DFT results

formula & space group & functional & result \\
\hline
Sc₂Cr₂C₃ & C2/m, #12 & DFT-r2SCAN & largest magnetic moment from the spin density integrated over an atomic sphere 0.83 Bohr magnetons \\
GeVTe₃ & P1̄, #2 & r2SCAN+rVV10 & largest magnetic moment from the spin density integrated over an atomic sphere 1.99 Bohr magnetons \\
GaIrO₄ & P2₁/c, #14 & DFT-r2SCAN & largest magnetic moment from the spin density integrated over an atomic sphere 0.50 Bohr magnetons; energy change from the most favourable altermagnetic order to the most favourable competing order -6.6 meV per magnetic atom \\
Rb₂CrBr₆ & Fm3̄m, #225 & r2SCAN+U+rVV10 & largest magnetic moment from the spin density integrated over an atomic sphere 2.88 Bohr magnetons \\
Sr₂ZrWO₆ & P1̄, #2 & r2SCAN+U & largest magnetic moment from the spin density integrated over an atomic sphere 0.89 Bohr magnetons \\
AgCu₂MgO₂(SeO₄)₂ & P1, #1 & r2SCAN+U & largest magnetic moment from the spin density integrated over an atomic sphere 0.68 Bohr magnetons; energy change from the most favourable altermagnetic order to the most favourable competing order -90 meV per magnetic atom \\
Na₅MnO₄ & Pmn2₁, #31 & r2SCAN+U & largest magnetic moment from the spin density integrated over an atomic sphere 3.18 Bohr magnetons; energy change from the most favourable altermagnetic order to the most favourable competing order -1.9 meV per magnetic atom \\
Fe₂Pd₅Al & Pbam, #55 & DFT-r2SCAN & largest magnetic moment from the spin density integrated over an atomic sphere 3.45 Bohr magnetons; energy change from the most favourable altermagnetic order to the most favourable competing order -60 meV per magnetic atom \\
Tl₂BiPuSe₄ & P2/m, #10 & r2SCAN+rVV10 & largest magnetic moment from the spin density integrated over an atomic sphere 4.83 Bohr magnetons \\
LaYMn₂Si₄ & Pm, #6 & DFT-r2SCAN & largest magnetic moment from the spin density integrated over an atomic sphere 3.03 Bohr magnetons \\
GaRh₂O₆ & P4₂/mnm, #136 & DFT-r2SCAN & largest magnetic moment from the spin density integrated over an atomic sphere 0.37 Bohr magnetons; energy change from the most favourable altermagnetic order to the most favourable competing order -0.2 meV per magnetic atom \\
Rb₂NaNpS₄ & P2/m, #10 & r2SCAN+rVV10 & largest magnetic moment from the spin density integrated over an atomic sphere 2.37 Bohr magnetons \\
FeB₂O₄ & P1̄, #2 & r2SCAN+U & largest magnetic moment from the spin density integrated over an atomic sphere 3.48 Bohr magnetons \\
C₁₄H₈Mn₂N₁₂W & P1̄, #2 & r2SCAN+rVV10 & largest magnetic moment from the spin density integrated over an atomic sphere 4.08 Bohr magnetons \\
Y₄CoTe & Pnma, #62 & DFT-r2SCAN & largest magnetic moment from the spin density integrated over an atomic sphere 1.30 Bohr magnetons; energy change from the most favourable altermagnetic order to the most favourable competing order -46 meV per magnetic atom \\
V₆CrMn₂ & C2/m, #12 & DFT-r2SCAN & largest magnetic moment from the spin density integrated over an atomic sphere 2.20 Bohr magnetons \\
YCrSe₃ & Pnma, #62 & DFT-r2SCAN & largest magnetic moment from the spin density integrated over an atomic sphere 2.89 Bohr magnetons; average spin splitting in the highest 1 eV of occupied states 0.028 eV; average spin splitting in the lowest 1 eV of unoccupied states 0.017 eV; energy change from the most favourable altermagnetic order to the most favourable competing order 0.4 meV per magnetic atom \\
RbCrOsO₆ & P312, #149 & DFT-r2SCAN & largest magnetic moment from the spin density integrated over an atomic sphere 1.97 Bohr magnetons \\
ScMnC & C2/m, #12 & DFT-r2SCAN & largest magnetic moment from the spin density integrated over an atomic sphere 2.17 Bohr magnetons \\
K3MgNi2F9 & P-3m1 & r2SCAN+U & largest magnetic moment from the spin density integrated over an atomic sphere 1.75 Bohr magnetons \\
Bi₃RuO₇ & C222₁, #20 & DFT-r2SCAN & largest magnetic moment from the spin density integrated over an atomic sphere 1.32 Bohr magnetons; energy change from the most favourable altermagnetic order to the most favourable competing order -17 meV per magnetic atom \\
Fe₂Rh₄Ir₃ & C2/m, #12 & DFT-r2SCAN & largest magnetic moment from the spin density integrated over an atomic sphere 3.26 Bohr magnetons \\
LaZnFeSnO₆ & Pc, #7 & r2SCAN+U & largest magnetic moment from the spin density integrated over an atomic sphere 3.89 Bohr magnetons; energy change from the most favourable altermagnetic order to the most favourable competing order -1.7 meV per magnetic atom \\
La₄FeSn₈ & Pmm2, #25 & DFT-r2SCAN & largest magnetic moment from the spin density integrated over an atomic sphere 2.69 Bohr magnetons \\